Simulation summary

r2SCAN meta-GGA gives ThNiIn (space group P6̄2m) a superconducting critical temperature T_c at μ* = 0.10 of 0.52 K and a superconducting critical temperature T_c at μ* = 0.16 of 0.00 K.
PBEsol with spin–orbit coupling predicts that Sr₂PdAuAs₂ (space group P6̄m2) has a superconducting critical temperature T_c at μ* = 0.10 of 0.00 K and a superconducting critical temperature T_c at μ* = 0.16 of 0.00 K.
r2SCAN meta-GGA predicts that AlB2 (space group P6/mmm) has a superconducting critical temperature T_c at μ* = 0.10 of 5.0 K and a superconducting critical temperature T_c at μ* = 0.16 of 1.3 K.
r2SCAN meta-GGA predicts that Nb₃B₄ (space group Immm) has a superconducting critical temperature T_c at μ* = 0.10 of 0.66 K and a superconducting critical temperature T_c at μ* = 0.16 of 0.00 K.
r2SCAN meta-GGA gives CaPdSi (space group P2₁/c) a superconducting critical temperature T_c at μ* = 0.10 of 2.1 K and a superconducting critical temperature T_c at μ* = 0.16 of 0.69 K.
GGA-PBEsol predicts that Ti₁₅Si₉C (space group P6₃mc) has a superconducting critical temperature T_c at μ* = 0.10 of 0.53 K and a superconducting critical temperature T_c at μ* = 0.16 of 0.00 K.
PBEsol with spin–orbit coupling predicts that ordered Sn₀.₇₅Ge₀.₂₅ (space group P4̄m2) has a superconducting critical temperature T_c at μ* = 0.10 of 0.00 K and a superconducting critical temperature T_c at μ* = 0.16 of 0.00 K.
r2SCAN meta-GGA gives KCu₂Se₂ (space group I4/mmm) a superconducting critical temperature T_c at μ* = 0.10 of 0.00 K and a superconducting critical temperature T_c at μ* = 0.16 of 0.00 K.